Computed values

aqueous [Al(NO3)(H2O)5]²⁺, octahedral, singlet, ligand bound by 1 O; ligand, in any protonation state: nitrate by B3LYP-D4/C-PCM with no outer waters -> bond distance R(Al–O) to the ligand 1.908 Å, d_min(Al–OH2) 1.892 Å, longest Al–OH2 bond length 1.911 Å
[Al(HO2)(OH)(H2O)4]⁺ cation in water, octahedral, singlet, ligand bound by 1 O, protonated at O; ligand, in any protonation state: peroxide by B3LYP-D4/C-PCM with no outer waters -> bond distance R(Al–O) to the ligand 1.854 Å, aluminum–hydroxide bond length 1.779 Å, d_min(Al–OH2) 1.957 Å, longest Al–OH2 bond length 1.990 Å